Task: estimate the r2SCAN result for tetragonal Ca5Ag4Au [No. 123].
Answer: average imaginary part of the interband relative permittivity (800–2500 nm) 4.1

Task: estimate the r2SCAN result for hexagonal Sr3Ca2Al5Sn [No. 187].
Answer: average imaginary part of the interband relative permittivity (800–2500 nm) 25